First-principles data

Formula	Symmetry	Functional	Result
BaMgAu2Al	I-4m2, #119	r2SCAN	avg. Bader charge (Ba) 1.30 e; avg. Bader charge (Mg) 1.51 e; avg. Bader charge (Au) -2.03 e; avg. Bader charge (Al) 1.26 e
La2IrZn2	C2/m, #12	r2SCAN	avg. Bader charge (La) 1.34 e; avg. Bader charge (Ir) -1.63 e; avg. Bader charge (Zn) -0.52 e
Pd5Bi2	Cccm, #66	r2SCAN	avg. Bader charge (Pd) -0.23 e; avg. Bader charge (Bi) 0.57 e
ScGaO3	R-3, #148	r2SCAN	avg. Bader charge (Sc) 2.09 e; avg. Bader charge (Ga) 2.00 e; avg. Bader charge (O) -1.36 e